Simulation summary

crystal; space group; method; calculated bandgap [eV]
BeCdSeTe; Pmm2; PBEsol0; 2.41